First-principles data

We ran B1WC on calcium zirconium oxide in #148 and found that its theoretical widest gap near the Fermi level is 6.341 eV and its theoretical gap between filled and empty levels is 6.341 eV.

When S substituting for Se in Sr2Mn2OSe2F2 in I4/mmm (1 in 8) is calculated with B1WC, the theoretical widest gap near the Fermi level is 2.406 eV, the theoretical gap between filled and empty levels is 2.406 eV, the net spin moment of the cell is 0.000 μB and the largest spin moment on one atom is 4.391 μB.